DFT results

According to r²SCAN+rVV10 with HSE06 band edges, the V (100) [Im3̄m]/ZnGa₂O₄ (100) [Fd3̄m] interface (remark: this method failed a lab check: a barrier's change between two metals on one substrate) has a ΦBn of 0.65 eV and a ΦBp of 3.77 eV.
At the r²SCAN+rVV10 level, C (111) [Fd3̄m]/SnSe₂ (0001) [P3̄m1] shows a minimum interfacial distance of 2.05 Å.
At the r²SCAN+rVV10 level, P4/nmm Ta2Se(001) on F-43m InAs(110) (remark: this method failed a lab check: work of separation) shows an ideal work of separation (W_sep) of 0.31 J/m2.
According to r²SCAN with hybrid band edges, the 1L WS₂–a-Al₀.₈Zn₀.₂O₁.₄ interface (remark: a learned potential made the glass; this method failed its lab check) has a ΔEc (Al₀.₈Zn₀.₂O₁.₄ minus WS₂) of 1.305 eV and a ΔEv (barrier for holes from WS₂ into Al₀.₈Zn₀.₂O₁.₄) of 3.057 eV.